Computed values

Si diffusion along the Σ17 (530)[001] symmetric tilt grain boundary in bcc Mo by RPBE (remark: the same calculation in r2SCAN missed its lab check) -> energy of the substitutional Si above the most stable state of Si there 0.00 eV, energy of the pair of substitutional Si and a vacancy on Mo sites above the most stable state of Si there 0.95 eV, energy of the Si interstitial or interstitialcy above the most stable state of Si there 0.18 eV
diffusion of silicon along a Σ7 (321)[-111] symmetrical tilt grain boundary in face-centered cubic aluminum by RPBE (remark: the same calculation in r2SCAN missed its lab check) -> energy of the substitutional Si above the most stable state of Si there 0.00 eV, energy of the pair of substitutional Si and a vacancy on Al sites above the most stable state of Si there 0.31 eV, energy of the Si interstitial or interstitialcy above the most stable state of Si there 0.17 eV